Simulation summary

- Gd₃GaO (Pm-3m, No. 221): r2SCAN meta-GGA surface energy γ of the lowest-energy face in its most stable termination 0.96 J m⁻², Φ (lowest-energy face, lowest-energy termination) 2.66 eV
- URuSb₂ (P4/nmm, No. 129): r2SCAN+rVV10 magnetic moment 0.00 μB/atom
- eta2-CuAl: RPBE (remark: −1.16 eV and −1.52 eV on other faces) DFT (RPBE) adsorption energy for Cl* -1.30 eV
- ScInSe3 (Cmc21): r2SCAN+rVV10 crystallographic density D_x 4.96 g/cc, decomposition energy (negative if stable) 29 meV/atom, crystal binding energy relative to isolated atoms 4.29 eV/atom
- Cu19Ge (P4/mmm): r2SCAN meta-GGA theoretical electronic band gap 0.00 eV
- Bi₄RhGe₅O₁₈ (P1, No. 1): r2SCAN meta-GGA crystallographic density D_x 6.42 g/cc, decomposition energy (negative if stable) 97 meV/atom, crystal binding energy relative to isolated atoms 4.52 eV/atom
- Sc₃Zn₂Al (Cmmm, No. 65): r2SCAN meta-GGA G-modulus 46 GPa, modulus of elasticity 116 GPa
- La9Sb5O5 (P4/n): r2SCAN+rVV10 crystallographic density D_x 6.34 g/cc, decomposition energy (negative if stable) -8 meV/atom, crystal binding energy relative to isolated atoms 5.98 eV/atom, density of states at the Fermi energy 0.34 per eV per atom
- manganese fluorosilicate (MnSiF₆) (R-3, No. 148): HSE06 hybrid DFT cell volume per atom 12.9 Å³ per atom
- beta-beryllium oxide(100): r2SCAN+rVV10 E_vac − E_CBM (semilocal DFT) -0.51 eV, ionisation energy I at the semilocal level 7.50 eV [measured: BeO (P63mc): electron affinity 1.5 eV]
- BiInS₂ (P2₁/c, No. 14): HSE06 hybrid DFT cell volume per atom 27.4 Å³ per atom
- silver bismuth sulfide (AgBiS₂) (R-3m, No. 166), (10-14) face: the study of adsorption in HSE06 (starting from r2SCAN+D4's structures) CO adsorption energy (HSE06) -0.20 eV
- Cu₅Au₄Al (P4/m, No. 83): r2SCAN meta-GGA ΔE_f -0.12 eV/atom
- BaSr₅Nb₃₆O₉₆ (C2, No. 5): r2SCAN meta-GGA ΔE_f -2.97 eV/atom
- Hf₅Ge₃(0001) (P6₃/mcm, No. 193): r2SCAN meta-GGA surface formation energy 1.89 J m⁻²
- TaNbMo (Fmm2, No. 42): r2SCAN meta-GGA G-modulus 63 GPa, modulus of elasticity 172 GPa
- BaCaTi₂O₆(102) (Amm2, No. 38): r2SCAN meta-GGA surface formation energy 1.15 J m⁻²
- Ta₄NiB(310) (P4/mcc, No. 124), spin-unpolarized: r2SCAN meta-GGA surface formation energy 3.09 J m⁻²
- LiBa₃N (C2/m, No. 12): r2SCAN meta-GGA theoretical electronic band gap 0.00 eV
- Zn2GaO2N (P63mc): r2SCAN+rVV10 ΔE_f -1.34 eV/atom
- TlZnPO4 (P21), (001) surface: r2SCAN meta-GGA surface formation energy 0.52 J m⁻²
- YAG (YAG) (Ia-3d, No. 230): r2SCAN meta-GGA surface energy of the most stable (001) termination 1.569 J m⁻²
- α-nickel molybdate (C2/m, No. 12): r2SCAN meta-GGA G-modulus 54 GPa, modulus of elasticity 143 GPa
- YMn₂GeC(110) (Cmcm, No. 63): r2SCAN meta-GGA surface formation energy 1.90 J m⁻²